First-principles data

W2MoS8O [Cmmm] was studied in PBEsol (remark: doubtful: the cell and its end members may not have kept one structure), where its ΔH$_{mix}$ relative to W$_{2}$MoO$_{9}$ (Cmmm) and W$_{2}$MoS$_{9}$ (Cmmm) equals 182.7 meV per atom.